Calculated properties

With rev-vdW-DF2//r²SCAN+rVV10, we obtain for the reaction SiH2I2 → SiH2I* + I* at a full inhibitor layer of butanethiol (bound by BuSH → C4H9S* + ½ H2; 6.1 per nm²) on clean W(110) (A = 1.48 nm² per cell) (remark: not checked against measurements; other bonds change too; the inhibitors move aside, over an unknown barrier) a reaction energy from the separated reactants to the adsorbed products of -0.02 eV. Calculations on the reaction Mo(C6H6)2 → Mo(C6H6)* + C6H6 on a-MoO3 surface (4.1 OH nm⁻²) representing the native oxide of molybdenum (A = 1.46 nm² per cell) with rev-vdW-DF2//r²SCAN+rVV10 (remark: not checked against measurements; a structure isn't fully relaxed; one patch of a glass that a learned potential made; other bonds change too) yield a net reaction energy with reactants and products at infinite separation of -1.13 eV. Calculations on the reaction Mo(CO)6 → Mo(CO)5* + CO on (3 OH + 1 H2O) per 4 top Ga atoms on GaN(0001) (A = 1.05 nm² per cell) with r²SCAN+rVV10 (remark: not checked against measurements; the polar slab has an unscreened field; the slab has a lower form) yield a reaction energy from the separated reactants to the adsorbed products of 0.31 eV, a net reaction energy with reactants and products at infinite separation of 0.50 eV and an energy of desorption of the volatile product of 0.19 eV. With rev-vdW-DF2//r²SCAN+rVV10, we obtain for the reaction AlHMe2 → AlMe2* + H* (AlHMe2 = hydridodimethylaluminium) at a full inhibitor layer of aniline (bound by aniline → C6H6N* + ½ H2; 5.4 per nm²) on bare Cu(111) (1.48 nm² cell) (remark: not checked against measurements; includes a rearrangement of the surface; other bonds change too; the inhibitors move aside, over an unknown barrier) a reaction energy from the separated reactants to the adsorbed products of -0.15 eV. With rev-vdW-DF2//r²SCAN+rVV10, we obtain for the reaction O-H* + RuCp2 → O-Ru(C5H5)* + CpH (RuCp2 = bis(cyclopentadienyl)ruthenium) on hydroxyl-covered wurtzite ZnO(0001) (bridging OH coverage 5.6 nm⁻²) (A = 1.08 nm² per cell) (remark: not checked against measurements; the polar slab has an unscreened field) a reaction energy from the separated reactants to the adsorbed products of 0.68 eV, a net reaction energy with reactants and products at infinite separation of 1.43 eV and an energy of desorption of the volatile product of 0.75 eV. With ωB97M-V//r²SCAN+rVV10, we obtain for the reaction O-H* + MoO2Cl2 → O-MoO2Cl* + HCl at a full inhibitor layer of phenylphosphonic acid (bound by PhPO3H2 + OH* → PC6H6O3* + H2O; 3.4 per nm²) on non-crystalline SiO2 with 4.1 surface OH groups per square nanometer (A = 1.45 nm² per cell) (remark: not checked against measurements; a surface atom is drawn up, over an unknown barrier; one patch of a glass that a learned potential made; the slab has a lower form) a reaction energy from the separated reactants to the adsorbed products of 0.56 eV and a net reaction energy with reactants and products at infinite separation of 0.41 eV. With ωB97M-V//r²SCAN+rVV10, we obtain for the reaction [C6H6N]* + HfCl4 → Cl* + [C6H6N]HfCl3 at a full inhibitor layer of aniline (bound by aniline + NH2* → C6H6N* + NH3; 3.8 per nm²) on aminated m-HfO2(001) with 3.8 bridging NH2/nm² and 3.8 bridging OH/nm² (A = 1.06 nm² per cell) (remark: not checked against measurements; the slab has a lower form) a net reaction energy with reactants and products at infinite separation of 1.15 eV. Calculations on the reaction Co(CO)3(NO) → Co(CO)3(NO)* (between the inhibitors) at a full inhibitor layer of (dimethylamino)trimethylsilane (bound by SiMe3(NMe2) → SiC5H14N* + ½ H2; 1.9 per nm²) on clean Ru(0001) (A = 1.57 nm² per cell) with r²SCAN+rVV10 (remark: not checked against measurements; the inhibitors move aside, over an unknown barrier) yield a reaction energy from the separated reactants to the adsorbed products of -3.63 eV. Calculations on the reaction Si-H* + Si3H8 → Si-SiH3* + SiH3(SiH3) on Si(110), with one H on each top Si atom (1.25 nm² cell) with ωB97M-V//r²SCAN+rVV10 (remark: not checked against measurements) yield a reaction energy from the separated reactants to the adsorbed products of -0.43 eV, a net reaction energy with reactants and products at infinite separation of -0.19 eV and an energy of desorption of the volatile product of 0.24 eV. With r²SCAN+rVV10, we obtain for the reaction Ru(tmm)(CO)3 → Ru(tmm)(CO)2* + CO* (Ru(tmm)(CO)3 = tricarbonyl(trimethylenemethane)ruthenium) at a full inhibitor layer of benzaldehyde (bound by benzaldehyde → benzaldehyde*; 2.2 per nm²), less one molecule per cell, on bare TiN(100) (1.78 nm² cell) (remark: not checked against measurements) a reaction energy from the separated reactants to the adsorbed products of -0.83 eV. Calculations on the reaction MoCl5 → MoCl4* + Cl* at a full inhibitor layer of butanethiol (bound by BuSH → C4H9S* + ½ H2; 6.5 per nm²), less one molecule per cell, on clean NiAl(110) (A = 0.92 nm² per cell) with optB88-vdW//r²SCAN+rVV10 (remark: not checked against measurements; the inhibitors move aside, over an unknown barrier; the reference layer relaxed to a lower form) yield a reaction energy from the separated reactants to the adsorbed products of -0.72 eV. Calculations on the reaction O-H* + RuO4 → O-RuO3(OH)* on Si0.5Ge0.5(100) with OH on the Si end and H on the Ge end of each dimer, placed on alternate sides of the row (A = 1.22 nm² per cell) with rev-vdW-DF2//r²SCAN+rVV10 (remark: not checked against measurements; one random arrangement of the alloy) yield a reaction energy from the separated reactants to the adsorbed products of -0.66 eV. With ωB97M-V//r²SCAN+rVV10, we obtain for the reaction N-H* + Ru(tmm)(CO)3 → N-Ru(CO)3(tmm·H)* (Ru(tmm)(CO)3 = tricarbonyl(trimethylenemethane)ruthenium) at a full inhibitor layer of 1,2-ethanedithiol (bound by ethanedithiol + NH2* → C2H5S2* + NH3; 3.4 per nm²) on amorphous Si3N4 surface with 4.3 NH2 nm⁻² and 4.3 NH nm⁻² (A = 1.16 nm² per cell) (remark: not checked against measurements; its edge-sharing tetrahedra may be unusually reactive; one patch of a glass that a learned potential made; the reference layer relaxed to a lower form; the slab has a lower form) a reaction energy from the separated reactants to the adsorbed products of 1.21 eV. With rev-vdW-DF2//r²SCAN+rVV10, we obtain for the reaction [C4H9S]* + MoCl5 → Cl* + [C4H9S]MoCl4 at a full inhibitor layer of butanethiol (bound by BuSH → C4H9S* + ½ H2; 5.0 per nm²) on (2×1)-O/Mo(110) with 1/2 ML of O at 3-fold sites (A = 1.82 nm² per cell) (remark: not checked against measurements) a reaction energy from the separated reactants to the adsorbed products of -1.37 eV. Calculations on the reaction F* + Hf(NEtMe)4 → NEtMe* + HfF(NEtMe)3 (Hf(NEtMe)4 = tetrakis(ethylmethylamido)hafnium) on a-Al2O3 surface covered with fluorine at 7.2 atoms/nm² (A = 2.22 nm² per cell) with HSE06-D3(BJ)//r²SCAN+rVV10 (remark: not checked against measurements; one patch of a glass that a learned potential made; the slab has a lower form) yield a reaction energy from the separated reactants to the adsorbed products of -1.50 eV, a net reaction energy with reactants and products at infinite separation of -0.32 eV and an energy of desorption of the volatile product of 1.18 eV. Calculations on the reaction Mo(NMe2)4 → Mo(NMe2)3* + NMe2* (Mo(NMe2)4 = tetrakis(dimethylamido)molybdenum) on amorphous WO3 with 4.1 OH per nm² (a model of tungsten's native oxide) (1.46 nm² cell) with r²SCAN+rVV10 (remark: not checked against measurements; one patch of a glass that a learned potential made) yield a reaction energy from the separated reactants to the adsorbed products of -2.12 eV. Calculations on the reaction [C4H9S]* + MoO2Cl2 → Cl* + [C4H9S]MoO2Cl* at a full inhibitor layer of butanethiol (bound by BuSH + OH* → C4H9S* + H2O; 3.0 per nm²) on hydroxylated monoclinic ZrO2(-111), with 4.5 bridging OH per nm² (1.33 nm² cell) with r²SCAN+rVV10 (remark: not checked against measurements; in the adsorbed product the ligand only bridges to the surface) yield a reaction energy from the separated reactants to the adsorbed products of -2.33 eV. With rev-vdW-DF2//r²SCAN+rVV10, we obtain for the reaction RuCpEt(CO)2 → Ru(C5H5)Et(CO)* + CO (RuCpEt(CO)2 = dicarbonyl(cyclopentadienyl)(ethyl)ruthenium) on wurtzite CoO(0001) with 5.7 bridging OH per nm² (a model of cobalt's native oxide) (1.40 nm² cell) (remark: not checked against measurements; this method nearly closes the oxide's gap) a reaction energy from the separated reactants to the adsorbed products of 0.35 eV. Calculations on the reaction Ru(cymene)(chd) → Ru(cymene)* + chd* (Ru(cymene)(chd) = (1,3-cyclohexadiene)(p-cymene)ruthenium) on clean Co(0001) (A = 1.47 nm² per cell) with optB88-vdW//r²SCAN+rVV10 (remark: not checked against measurements) yield a reaction energy from the separated reactants to the adsorbed products, with the surface annealed of -2.76 eV. Calculations on the reaction Ru(EtCp)2 → C14H17Ru* + H* (by C-H scission; Ru(EtCp)2 = bis(ethylcyclopentadienyl)ruthenium) at a full inhibitor layer of butanethiol (bound by BuSH → C4H9S* + H*; 2.5 per nm²), less one molecule per cell, on clean TiC(100) (A = 1.21 nm² per cell) with rev-vdW-DF2//r²SCAN+rVV10 (remark: not checked against measurements) yield a reaction energy from the separated reactants to the adsorbed products of 0.06 eV.